DFT results

Calculations on the gas-phase ion-pair formation e⁻ + WCl5(PMe3) → WCl5⁻ + PMe3⁺ + e⁻ with r2SCAN-D4//ωB97X-D3(BJ) (remark: not checked against measurements) yield a 0 K thermochemical limit for the reaction of 5.91 eV.